Simulation summary

formula & space group & case & functional & result & experiment \\
\hline
monoclinic ZnWO$_4$ & P2/c & 20 GPa & DFT (r2SCAN) & calculated smallest direct gap 3.218 eV & - \\
monoclinic Cd$_3$Zn$_4$SSe$_6$ & Cm & - & hybrid DFT (HSE06) & calculated smallest direct gap 1.911 eV & - \\
CuPt-ordered Ga$_2$PAs & - & - & HSE06@PBE & calculated smallest direct gap 1.782 eV & GaP0.5As0.5 (alloy, F-43m): smallest direct gap = 2.04 eV (polycrystal, 1e+17 carriers per cm³, 300 K, electroreflectance) \\
orthorhombic BaScAuTe$_3$ & Cmcm & - & revPBE0 & calculated smallest direct gap 1.798 eV & - \\
orthorhombic PbLaAgS$_2$Se & Cmcm & - & DFT (r2SCAN) & calculated smallest direct gap 2.065 eV & - \\
monoclinic Sb$_2$STe$_2$ & P2/m & +1% axial strain in the [010] direction & HSE06+D3 & calculated smallest direct gap 0.598 eV; median energy of the optical transitions 2.297 eV; energy relative to the unstrained cell 0.592 meV/atom; uniaxial stress, positive in tension 0.637 GPa & - \\
tetragonal K$_2$TeAt$_6$ & I4/m & - & hybrid DFT (HSE06) & calculated smallest direct gap 1.969 eV; hole mass (harmonic mean over directions) 0.644 m_e & - \\
Zr3TiO8 & P-43m & at 7.5 GPa & evGW@r2SCAN & calculated smallest direct gap 6.258 eV & - \\
orthorhombic BeSe$_2$ & Pnnm & - & PBEsol+D3(BJ) & calculated smallest direct gap 0.406 eV & - \\
monoclinic CuInI$_4$ & C2/m & - & hybrid DFT (HSE06) & calculated smallest direct gap 0.827 eV & - \\
Mg2HgBeTe4 & P3m1 & - & M08-SO & calculated smallest direct gap 3.103 eV; median energy of the optical transitions 7.104 eV & - \\
cubic KBa$_2$O$_6$Br & Fm$\bar{3}$m & - & PBE0 & calculated smallest direct gap 4.087 eV & - \\